Simulation summary

We ran HSE06+D3 on an isolated sheet of monoclinic Mo3S3SeTe2 (Cm) (2-layer) and found that its calculated lowest direct bandgap is 1.079 eV and its hole eff. mass (directional harmonic avg.) is 0.953 m₀. We ran GGA-PBEsol on neutral antisite Nb on the Ti sublattice (Nb_Ti) (next to 6 N) in tetragonal CN3Nb2Ti2 (P4/mmm) (supercell of 32 atoms) and found that its DOS within ~0.4 eV of EF is 0.427 states/eV per atom. We ran r²SCAN on CdHgSSe (Pmn21) and found that its volume per atom is 27.4 Å^3/atom. When monoclinic MgSe2(001) (C2/m) (9.7 Å thick film) is calculated with MS0, the valence band maximum below the vacuum level is 5.46 eV. When a (001) film of Y2Pt6Al (about 12 Å thick (on the ordered crystal's own axes), with Cu for the outermost Pt) is calculated with AM05, the DOS within ~0.2 eV of EF is 0.423 states/eV per atom. When tetragonal Al4CuNiRu2(100) (I4mm) (10.0 Å thick film) is calculated with HSE12s (remark: doubtful: it includes the strain energy of another functional's geometry), the surface energy γ is 2.15 J m⁻². We ran HISS on a neutral Ge-on-Sn antisite in Sr2SnGe2 (P4/mbm) (30-atom cell) (remark: doubtful: the cell's symmetry or starting geometry may have kept it from a lower structure) and found that its DOS within ~0.4 eV of EF is 0.357 states/eV per atom. When HfZr2Co3 (P-3m1) is calculated with PBEsol+DMFT, the long-time d-shell moment in the paramagnet (maximum over sites) is 0.576 μ_B and the maximum short-time (τ = 0) d-shell moment is 1.521 μ_B. When orthorhombic Ag4Cu(100) (Cmcm) (7.9 Å thick film) is calculated with HSEsol (remark: doubtful), the DOS within ~0.2 eV of EF is 0.207 states/eV per atom. We ran r2SCAN+D3(BJ)-ATM on tetragonal Pd2SnTi(100) (I4/mmm) (6.4 Å thick film) and found that its calculated bandgap is 0.00 eV. When monoclinic CdGa2La2Zn2 (C2/m) is calculated with SevenNet-0 (machine-learned potential), the G_Hill is 14.20 GPa, the E_VRH is 39.38 GPa, the highest phonon frequency at q = 0 for the cell used in the calculation is 148.9 cm-1, the ΔE_mix vs. C2/m La2Zn3Ga2 and C2/m La2Cd3Ga2 is -17.40 meV atom⁻¹, the Poisson's ratio (Hill) is 0.387 and the polycrystalline P-wave velocity is 3.345 km s⁻¹. When the (11-20) surface of In2Al3P5 (R3m) (8.0 Å film) is calculated with revTPSS (remark: doubtful: it includes the strain energy of another functional's geometry), the surface energy γ is 0.70 J m⁻².